Calculated properties

BaZn2 (#191) was studied in DFT-LDA, where its D(E) averaged from about 0.4 eV below to about 0.4 eV above E_F equals 0.711 states/eV per atom.
TaSn3S5Se3 (#6) was studied in r2SCAN+rVV10, where its D(E) averaged from about 0.4 eV below to about 0.4 eV above E_F equals 0.159 states/eV per atom, its G_H equals 20.76 GPa, its aggregate Young's modulus Y (VRH) equals 51.52 GPa and its Poisson's ratio from the Hill-averaged bulk and shear moduli equals 0.241.
Within hybrid DFT (HSE06), MoIrPt8 (#83) is found to have a D(E) averaged from about 0.4 eV below to about 0.4 eV above E_F of 0.643 states/eV per atom and an energy of mixing ΔE_mix (reference states: IrPt4 and MoPt4, both in space group I4/m) of -41.09 meV atom⁻¹.
Rh5Co (#123) (pressure: 6 GPa) was studied in DFT-LDA, where its D(E) averaged from about 0.4 eV below to about 0.4 eV above E_F equals 1.387 states/eV per atom and its largest single-site spin moment (m_max) equals 1.169 μB.
Nb10SnPb (#12) (-0.75% axial strain in the [100] direction) was studied in DFT (PBEsol), where its D(E) averaged from about 0.4 eV below to about 0.4 eV above E_F equals 0.830 states/eV per atom, its strain energy E_s equals 0.391 meV atom⁻¹ and its stress along the uniaxial loading direction (positive for tension) equals -1.085 GPa.
Sc3In3Sn2GeAl3 (#2) was studied in hybrid DFT (HSE06), where its D(E) averaged from about 0.4 eV below to about 0.4 eV above E_F equals 0.352 states/eV per atom and its energy of mixing ΔE_mix (reference states: ScInSnAl and ScInGeAl, both in space group Pmmm) equals 4.719 meV atom⁻¹.
Within HISS, SrP (#12) is found to have a D(E) averaged from about 0.4 eV below to about 0.4 eV above E_F of 0.353 states/eV per atom.
HfIn2 (#123) was studied in rev-vdW-DF2, where its D(E) averaged from about 0.4 eV below to about 0.4 eV above E_F equals 0.692 states/eV per atom.
Within SOGGA, Nb4Rh4SbP3 (#215) is found to have a D(E) averaged from about 0.4 eV below to about 0.4 eV above E_F of 0.860 states/eV per atom.
Mg8Cu2AlZn (P422) (+0.5% uniaxial strain along [001]) was studied in DFT-LDA, where its D(E) averaged from about 0.4 eV below to about 0.4 eV above E_F equals 0.367 states/eV per atom.
Ca4PdPtAu2P4 (#44) was studied in r2SCAN+SOC (remark: doubtful), where its D(E) averaged from about 0.4 eV below to about 0.4 eV above E_F equals 0.258 states/eV per atom.
Within DFT (r2SCAN), Y2Rh4GaB3C2 (#38) is found to have a D(E) averaged from about 0.4 eV below to about 0.4 eV above E_F of 0.357 states/eV per atom and a max. Γ phonon freq. (computed cell) of 1218 cm-1.
NiAl2 (#225) was studied in hybrid DFT (HSE06) (remark: doubtful), where its D(E) averaged from about 0.4 eV below to about 0.4 eV above E_F equals 0.299 states/eV per atom.
Within N12, AuAg4In (#10) is found to have a D(E) averaged from about 0.4 eV below to about 0.4 eV above E_F of 0.308 states/eV per atom.
RuPtCuAl3 (#139) was studied in HISS, where its D(E) averaged from about 0.4 eV below to about 0.4 eV above E_F equals 0.171 states/eV per atom.
Within DFT (r2SCAN), TaNbGaB (Cm) is found to have a D(E) averaged from about 0.4 eV below to about 0.4 eV above E_F of 0.323 states/eV per atom, a max. Γ phonon freq. (computed cell) of 713.1 cm-1 and an energy of mixing ΔE_mix (reference states: Ta2GaB and Nb2GaB, both in space group R3m) of -1.048 meV atom⁻¹.
Within hybrid DFT (HSE06), VAg4 (#12) is found to have a D(E) averaged from about 0.4 eV below to about 0.4 eV above E_F of 0.276 states/eV per atom and a largest single-site spin moment (m_max) of 2.765 μB.
Sc2InAl3Sb6 (#6) was studied in DFT-LDA, where its D(E) averaged from about 0.4 eV below to about 0.4 eV above E_F equals 0.425 states/eV per atom.
IrW3O8 (#71) was studied in DFT (PBEsol), where its D(E) averaged from about 0.4 eV below to about 0.4 eV above E_F equals 0.481 states/eV per atom, its G_H equals 102.2 GPa, its aggregate Young's modulus Y (VRH) equals 273.3 GPa, its Poisson's ratio from the Hill-averaged bulk and shear moduli equals 0.338, its polycrystalline longitudinal sound velocity equals 6.167 km/s and its shear sound speed (polycrystalline) equals 3.053 km/s.
CrAg5 (Cmmm) was studied in hybrid DFT (HSE06), where its D(E) averaged from about 0.4 eV below to about 0.4 eV above E_F equals 0.224 states/eV per atom and its largest single-site spin moment (m_max) equals 4.285 μB.
Within hybrid DFT (HSE06), ZrPdAuAl (#44) is found to have a D(E) averaged from about 0.4 eV below to about 0.4 eV above E_F of 0.358 states/eV per atom.
Within DFT-LDA, Ti4ZnCoN2 (#38) is found to have a D(E) averaged from about 0.4 eV below to about 0.4 eV above E_F of 0.667 states/eV per atom.
Within DFT-LDA, AgCuSb (#216) is found to have a D(E) averaged from about 0.4 eV below to about 0.4 eV above E_F of 0.354 states/eV per atom.
Ca2Au2Ag2Si3Ge (#5) was studied in DFT (r2SCAN), where its D(E) averaged from about 0.4 eV below to about 0.4 eV above E_F equals 0.275 states/eV per atom, its max. Γ phonon freq. (computed cell) equals 448.1 cm-1 and its energy of mixing ΔE_mix (reference states: CaAuAgGe2 and CaAuAgSi2, both in space group I-4m2) equals -0.617 meV atom⁻¹.
rocksalt lanthanum monosulphide was studied in r2SCAN+SOC, where its D(E) averaged from about 0.4 eV below to about 0.4 eV above E_F equals 0.527 states/eV per atom.
Within HISS, Ti5HfN6 (#164) is found to have a D(E) averaged from about 0.4 eV below to about 0.4 eV above E_F of 0.307 states/eV per atom.
ScFeCo2C (P4/mmm) was studied in hybrid DFT (HSE06), where its D(E) averaged from about 0.4 eV below to about 0.4 eV above E_F equals 0.203 states/eV per atom, its spin polarization ratio near the Fermi energy equals -41.80 % and its largest single-site spin moment (m_max) equals 2.712 μB.
Within r2SCAN+SOC, La3Zn3Si2Ge (#155) is found to have a D(E) averaged from about 0.4 eV below to about 0.4 eV above E_F of 0.592 states/eV per atom and an energy of mixing ΔE_mix (reference states: LaZnSi and LaZnGe, both in space group P-6m2) of -0.793 meV atom⁻¹.
Mo3AsP2 (#190) was studied in SCAN+rVV10, where its D(E) averaged from about 0.4 eV below to about 0.4 eV above E_F equals 0.387 states/eV per atom and its energy of mixing ΔE_mix (reference states: MoP and MoAs, both in space group P-6m2) equals 16.89 meV atom⁻¹.
Within MS1, HfW3Se7Te (#156) is found to have a D(E) averaged from about 0.4 eV below to about 0.4 eV above E_F of 0.148 states/eV per atom.
HfPd2Al (#139) was studied in LAK, where its D(E) averaged from about 0.4 eV below to about 0.4 eV above E_F equals 0.508 states/eV per atom and its total-energy difference E − E_Fm-3m equals 0.38 meV atom⁻¹.
Within rMS-RPBEl, HfIr (Cmmm) is found to have a D(E) averaged from about 0.4 eV below to about 0.4 eV above E_F of 0.587 states/eV per atom.